DFT results

We ran DFT (PBE) on the (010) surface of Hf4CN (space group Cmmm) (3.8 Å film) and found that its nearest-neighbor distance averaged over all atoms is 2.221 Å, its slab thickness d between the centres of the outermost atoms is 2.925 Å and its shortest interatomic distance is 2.208 Å.

We ran SCAN on a neutral P vacancy (site 4 of 4) in Hf3P8Si3 (space group C2) (28 atoms per supercell, pure elements as reference) (remark: doubtful: it includes the strain energy of another functional's geometry) and found that its defect formation enthalpy ΔHf is 1.29 eV.

We ran DFT (PBE) on a (11-20) slab of COTaW (space group P3m1) (7.6 Å slab) and found that its N(E) within ~0.2 eV of EF is 0.432 states/eV per atom.

We ran MACE-MPA-0 (machine-learned potential) on the (110) surface of CoCuAl2 (space group P4/mmm) (12.2 Å film) and found that its surface energy per unit area is 1.47 J m-2.

We ran DFT (LDA) on GdN (space group Fm-3m) and found that its magnetization M is 3.50 μ_B/atom. As measured, it has a saturation moment per atom of 3.3 μB (0 K).

When the (11-20) surface of SnGe2 (space group P3m1) (6.4 Å film, hydrogen-capped) is calculated with DFT (PBEsol), the calculated lowest direct bandgap is 1.145 eV.

We ran DFT (r2SCAN) on neutral H at an interstitial site in HfTe2 (space group P-3m1) (Hf-rich limit, 27-atom supercell) (remark: doubtful: it includes the strain energy of another functional's geometry) and found that its defect formation enthalpy ΔHf is 0.64 eV.

When Ag2In (space group R3m) is calculated with revPBE+D3(BJ), the N(E) within ~0.2 eV of EF is 0.298 states/eV per atom and the Fermi velocity averaged over the Fermi surface is 10.63 10⁵ m/s.

When a free-standing 2D crystal of Janus SSeSn (layer count 3) is calculated with DFT (LDA) (remark: doubtful), the EA is 5.27 eV.

We ran DFT (r2SCAN) on a neutral Ir vacancy in rutile-type IrO2 (24-atom host supercell) and found that its N(E) within ~0.4 eV of EF is 0.534 states/eV per atom.

When Al6As7Ga2P (space group Cm) is calculated with revPBE, the formation energy per atom is -0.47 eV/atom.

When the (11-20) surface of NaLi5P2 (space group P3m1) (10.8 Å film) is calculated with hybrid DFT (HSE06), the calculated E_gap is 1.84 eV.